the reaction CO2* → CO* + O* on Ir(211) precovered with 5.5 O per nm², 1.09 nm² cell; rev-vdW-DF2; breaking C-O bond distance at the TS: 1.68 Å; magnitude of the TS imaginary frequency with the slab atoms held fixed: 343 cm-1; q_ads(TS), net Bader charge: -0.71 e; ZPE correction to the forward barrier: -0.05 eV
CuI + SiCl₂ → Cu(SiCl₂I) (insertion, gas phase); ωB97X-D3(BJ); q(Cu) (Hirshfeld, product): 0.30 e; q(Si) (Hirshfeld, product): 0.07 e